Calculated properties

Task: estimate the PBEsol+D3(BJ) result for Bi₂Sb₂S₃Te₃ (Pm, no. 6) (remark: doubtful: it includes the strain energy of another functional's geometry).
Answer: heat of formation -0.24 eV atom⁻¹

Q: What does r²SCAN give for Ca4Pt2Pd (R-3m)?
A: The heat of formation is -0.83 eV atom⁻¹.